First-principles data

At the r2SCAN level, the Mn(Ti) defect in cubic SrTiO3 (Pm-3m) (remark: this charge state isn't settled) shows a distance between Mn and its nearest neighbor O in the +3 charge state of 1.81 angstrom and a distance of the Mn atom from the lattice site, charge +3 of 0.01 angstrom.
According to DD-RSH-CAM, Mn on Ba's site in rhombohedral BaTiO3 (R3m) (remark: this charge state isn't settled) has a distance between Mn and its nearest neighbor O in the +5 charge state of 1.72 angstrom, a distance of the Mn atom from the lattice site, charge +5 of 1.37 angstrom, a distance between Mn and its nearest neighbor O in the +1 charge state of 1.89 angstrom, a distance of the Mn atom from the lattice site, charge +1 of 1.37 angstrom, a distance between Mn and its nearest neighbor O in the 0 charge state of 2.14 angstrom and a distance of the Mn atom from the lattice site, charge 0 of 0.88 angstrom.
According to HSE06, the Mn(Li) defect in rhombohedral LiNbO3 (R3c) (remark: this charge state isn't settled) has a distance between Mn and its nearest neighbor O in the +3 charge state of 1.90 angstrom, a distance of the Mn atom from the lattice site, charge +3 of 0.25 angstrom, a distance between Mn and its nearest neighbor O in the +2 charge state of 1.94 angstrom, a distance of the Mn atom from the lattice site, charge +2 of 0.16 angstrom, a distance between Mn and its nearest neighbor O in the +1 charge state of 2.09 angstrom and a distance of the Mn atom from the lattice site, charge +1 of 0.04 angstrom.
According to HSE06, the Mn(Dy) defect in cubic Dy2O3 (8a site, CN = 6 (O), d_avg = 2.28 Å) (remark: this charge state isn't settled) has a distance between Mn and its nearest neighbor O in the +4 charge state of 1.80 angstrom, a distance of the Mn atom from the lattice site, charge +4 of 0.40 angstrom, a distance between Mn and its nearest neighbor O in the +2 charge state of 1.88 angstrom, a distance of the Mn atom from the lattice site, charge +2 of 0.15 angstrom, a distance between Mn and its nearest neighbor O in the +1 charge state of 1.97 angstrom and a distance of the Mn atom from the lattice site, charge +1 of 0.00 angstrom.